Simulation summary

With r2SCAN on HSE06 geometries, we obtain for an Al_Si center in zircon-type ZrSiO4 (charge 0, spin 1/2, about Cs symmetry, nucleus: Si with 4 O at 1.62 to 1.63 Å, 3.55 Å from the atom with the most spin, mean of 2 alike) (remark: a lower, rearranged state exists; the isotropic part lacks core polarization) an A_iso(²⁹Si) of 1.64 MHz and an anisotropic HF interaction constant b for ²⁹Si (defined by A∥ = a + 2b) of -0.26 MHz.
Calculations on a PKA on the Hf sublattice of hafnium oxide (baddeleyite-type P2_1/c (a < b < c, β = 99°), 7-fold coordinated by O, 192 atoms, T = 0 K, PKA direction [-0.6 -0.44 1], 25° from the direction toward a bonded neighbour, passing 0.9 Å from the O atom 2.0 Å ahead, one run at E_PKA = 17.2 eV) with PBEsol on r2SCAN geometries (remark: not checked against measurements; may be off, as a trajectory didn't conserve energy well) yield an excess potential energy ΔE_pot over the pristine lattice at the trajectory's highest-energy snapshot of 11.32 eV.
Calculations on the gas-phase reaction MoH2Cp2 + Si(OOH)(OSiH3)3 → MoH(OOSi(OSiH3)3)Cp2 + H2 (second reactant: a molecular model of a hydroperoxide; surface modeled: silica) with ωB97X-D3(BJ) (remark: another of the model's groups binds in the highest saddle, which may lie too low) yield an activation entropy at 298 K and 1 bar relative to the separated reactants on the singlet surface of -207.9 J/(mol K) and a ΔZPVE from the separated reactants to the singlet TS of -9.4 kJ/mol.
Calculations on the band of the bend of OH bonded to three La (mixed with the bend of OH bonded to Hf and two La; the 2nd highest in wavenumber of 3 such; 2 modes per cell) at the reacting site after the step O-H* + HfCl4 → O-HfCl3* + HCl on hydroxylated h-La2O3(0001) slab carrying 10.0 OH groups per nm² (cell covering 1.2 square nanometres) with r2SCAN+rVV10 (remark: such values missed their lab check in r2SCAN+rVV10; one of several forms of this termination; the product may have lower forms) yield a harmonic band position averaged over modes with intensities as weights of 628 cm-1 and a harmonic frequency with H replaced by D of 467 cm-1.
Calculations on vacancy-assisted Ni migration in rhodium silicide (space group Pnma) (at a Si lattice site with a paired Si vacancy, cell axes ordered b < a < c) with PBEsol on r2SCAN geometries (remark: not checked against measurements; activation energies built on it missed their lab check) yield an Em along [010] of 0.40 eV, an upper bound on the barrier to 3D long-range migration, Em of 1.78 eV and an E_saddle,max (solute hops) − E_min (solute–vacancy pair) of 0.26 eV.
Calculations on an adsorbed Ag monomer at a type-B step (triangular microfacet) on Re(0001) with RPBE yield a total-energy difference, adatom at the base of the step minus adatom on the terrace of -0.208 eV.
Calculations on brittle cleavage along a (111) sheet of In solutes occupying Cu lattice sites in copper (space group Fm-3m) (In coverage 6.03 atoms nm⁻² or 1 per 3 primitive 1×1 cells, no net cell charge, cleavage through a 2.06 Å interlayer gap) with r²SCAN (remark: not checked against measurements) yield a relaxed cleavage energy (sum over both faces) of 1.907 J/m^2.
With PBEsol on HSE06 geometries, we obtain for a Ni_Si center in zinc blende Si0.5Ge0.5 (an ordered alloy, charge -1, spin 1/2, about Cs symmetry, nucleus: Ni with 4 Ge at 2.29 to 2.35 Å, part of the defect and with the most spin) (remark: not the lowest state that a search found; not HSE06's ground state) a Voronoi spin population of the atom of 0.354 electrons.